Simulation summary

compound, space group, case, functional, remark, result
"Ca+Ge co-substituted rocksalt AlN (cation-site fractions: 4.17% Ca, 4.17% Ge)", -, "0 GPa, Al44Ca2Ge2N48 quasirandom supercell, single configuration", r2SCAN+rVV10, -, mean Bader charge on Al atoms 2.54 e; mean Bader charge on Ge atoms 2.17 e; mean Bader charge on Ca atoms 1.36 e; mean Bader charge on N atoms -2.48 e
alpha-quartz SiO2, P3221, "vacancy of Si next to interstitial H, net spin 1 μB at charge -2 and 0 μB at charge -3, in a metastable form at charge -2", DD-r2SCAN, one charge is never the lowest (negative U); an unsure charge correction; such values missed their lab check, "spectral width of the emission at T = 0 K (e⁻ capture, initial q = -2) 0.69 eV; emission FWHM at 0 K for hole capture in charge state -3 0.68 eV"